First-principles data

* NiMn₄N₅ [#87]: r2SCAN, harmonic minimum optical phonon frequency at q = 0 (r2SCAN, imaginary given as negative) 193 cm⁻¹, r2SCAN maximum zone-center phonon frequency without the nonanalytic correction 522 cm⁻¹, r2SCAN minimum phonon frequency ω_min over cell-doubling modes (< 0 if imaginary) 137 cm⁻¹, frequency of the most unstable phonon mode from r2SCAN (negative, or 0 if all modes are stable) 0 cm⁻¹, highest lattice vibrational frequency from the r2SCAN meta-GGA 548 cm⁻¹, centre of gravity of the r²SCAN vibrational density of states 326 cm⁻¹
* palladium disulfide (PdS₂) [#14]: r2SCAN+rVV10 K0 49 GPa
* MgTe₉ [#5]: r2SCAN shear modulus G 12 GPa, E 31 GPa
* La2NiN2 [I4/mmm]: r2SCAN cell volume per atom 17.0 Å³ per atom
* LiMg₄Cu₄Ge₄ [#215]: PBEsol cell volume per atom 15.9 Å³ per atom
* Nb₃TeBr₃Cl₄ [#156]: r2SCAN+D4 magnetization M 0.00 μ_B/atom
* InSbS₃ [#62]: r2SCAN+rVV10 enthalpy of formation -0.56 eV per atom
* LiCuAsP₃ [#7]: HSE06 calculated Eg (direct) 1.77 eV
* ordered ScCd₀.₅Zn₀.₅ [#225], (331) surface plane: r2SCAN surface energy γ 1.44 J/m^2
* BaLaNiNbO₆ [#11]: r2SCAN+U, with HSE06's ε∞ highest Γ-point phonon frequency including LO–TO splitting 802 cm⁻¹
* Hf₃Be₄C₅ [#166]: r2SCAN ωln 44.6 meV, twice the first moment of the Eliashberg function α²F(ω) in r2SCAN 675 meV²
* LuSbTe3 [R-3m]: r2SCAN+rVV10 enthalpy of formation -0.80 eV per atom
* KCu₂Se₂ [#139], (001) surface plane: r2SCAN+rVV10 WF 2.02 eV
* Co₃Mn₇O₁₁ [#1]: r2SCAN+U shear modulus G 56 GPa, E 148 GPa
* Na₂BaPdV₂O₈ [#2]: the Bethe-Salpeter equation (on r2SCAN's bands) Bethe-Salpeter binding energy Eb of the first singlet exciton 1.568 eV, E(first bright exciton) − E(S1) 1267 meV, energy difference ΔE between the first non-dark singlet state and the lowest singlet state 951 meV, total oscillator strength per unit volume of the lowest-energy bright exciton 0.14 per nm³, oscillator strength f of the lowest-energy bright exciton, maximized over light polarization 0.4 per nm³, singlet–triplet exchange splitting of the lowest exciton 415.1 meV
* LiAg₁₁Au₄ [#139], (100) surface plane: r2SCAN surface energy γ 1.01 J/m^2
* TaNiGa [Cmcm]: r2SCAN, harmonic RMS displacement of Ni along one axis at 298 K (r2SCAN) 0.07 angstrom
* Ag₃B₅O₉ [#19]: HSE06 enthalpy of formation -1.89 eV per atom
* Li₂Ba₂Sr₉As₂Te₉ [#139], temperature: 300: Boltzmann equation in PET-MAD, on a structure that the potential relaxed and DFT didn't mean LTC at 300 K (phonon Boltzmann equation, machine-learned force field) 3.89 W m⁻¹ K⁻¹, directionally averaged lattice thermal conductivity κL of the isotopically pure crystal at 300 K from the phonon BTE with an ML potential 3.96 W m⁻¹ K⁻¹, mode-averaged relative phonon linewidth ⟨Γ/ω⟩ (MLFF + BTE, 300 K) 1.59 %, relative weight of the Wigner coherence term in κ_lat at 300 K (BTE with an ML interatomic potential) 6.36 %, four-phonon scattering fraction for heat-carrying phonons at 300 K (BTE, MLIP) 11.8 %, phonon MFP at 50% of cumulative κL at 300 K from the Boltzmann transport equation with an MLIP 16.8 nm
* LiGeB₆ [#64]: r2SCAN cell volume per atom 9.0 Å³ per atom
* NiCu₂Al₆ [#139]: r2SCAN electrical resistivity at 300 K 4.9 μΩ cm
* Sc₂HfAu₆ [#139]: PBEsol electrical resistivity at 300 K 16.9 μΩ cm
* Cs₃Rh₂Cl₉ [#194]: r2SCAN+rVV10 enthalpy of formation -1.62 eV per atom
* germanium ditelluride (GeTe₂) [#164], (011̄1) surface plane: PBEsol surface energy γ 0.26 J/m^2